First-principles data

[r2SCAN+rVV10] CaBiAuSe₃ (P2₁/m, No. 11): nearest neighbours (Au–Se) = 2.60 Å, nearest neighbours (Bi–Se) = 2.75 Å, nearest neighbours (Ca–Se) = 2.97 Å
[r²SCAN] Cs₄PtS (P4/mmm, No. 123): nearest neighbours (Cs–Pt) = 3.52 Å, nearest neighbours (Cs–S) = 3.52 Å
[r²SCAN] CsCl-type TaRu: nearest neighbours (Ta–Ru) = 2.74 Å
[r²SCAN] Ba5V2O4S8 (Cmce): nearest neighbours (V–O) = 1.67 Å, nearest neighbours (S–S) = 2.12 Å, nearest neighbours (V–S) = 2.18 Å, nearest neighbours (Ba–O) = 2.69 Å, nearest neighbours (Ba–S) = 3.13 Å
[r2SCAN+rVV10] K2PtCl3F (Amm2): nearest neighbours (Pt–F) = 2.05 Å, nearest neighbours (Pt–Cl) = 2.26 Å, nearest neighbours (K–F) = 2.74 Å
[r2SCAN+rVV10] CaSnS₂ (P2₁/m, No. 11): nearest neighbours (Sn–S) = 2.63 Å, nearest neighbours (Ca–S) = 2.72 Å
[r2SCAN+U+rVV10] Rb₂KTiBr₆ (Pmmn, No. 59): nearest neighbours (Ti–Br) = 2.57 Å, nearest neighbours (K–Br) = 3.10 Å, nearest neighbours (Rb–Br) = 3.50 Å
[r2SCAN+rVV10] Ra5SnI5 (C2/m): nearest neighbours (Ra–Sn) = 3.43 Å, nearest neighbours (Ra–I) = 3.58 Å